HSE06 ΔSCF on r2SCAN+rVV10 geometries gives a C atom (bonded to H and 2 C) of intact adsorbed acetylacetone (enol) on amorphous HfO2 with 6.7 F atoms/nm² (coverage 0.84 per nm²) (remark: not checked against measurements; one small patch, and a learned potential made the glass; the surface is metastable, as it has a lower form) a ΔEB(C 1s) relative to gas-phase acacH (C bonded to H and 2 C) of 0.89 eV. r2SCAN ΔSCF on r2SCAN+rVV10 geometries predicts that a C atom (in a molecule with no bond to the surface; bonded to 2 H, N and C; one of 2 alike) of intact adsorbed HNEt2 on α-cristobalite SiO2(101) with 4.9 single silanols per nm² (coverage 0.61 per nm²) (remark: not checked against measurements; at best metastable, as a reacted form is lower) has a core-level C 1s binding-energy shift (relative to C bonded to 2 H, N and C in gaseous HNEt2) of 0.18 eV, an initial-state part of the C 1s shift (relative to C bonded to 2 H, N and C in gaseous HNEt2) of 0.87 eV and a final-state (screening) part of the C 1s shift (relative to C bonded to 2 H, N and C in gaseous HNEt2) of -0.69 eV. PBEsol ΔSCF on r2SCAN+rVV10 geometries predicts that a C atom (in C16H41HfN4; bonded to 3 H and C; one of 8 alike) of reacted Hf(NEt2)4 (turned into C16H41HfN4 (with H from the slab, on O)) on amorphous Al2O3 with 7.2 OH per nm² (coverage 0.45 per nm²) (remark: not checked against measurements; one small patch, and a learned potential made the glass; the surface is metastable, as it has a lower form; other products may be lower) has a core-level C 1s binding-energy shift (relative to C bonded to 3 H and C in gaseous Hf(NEt2)4) of -0.14 eV.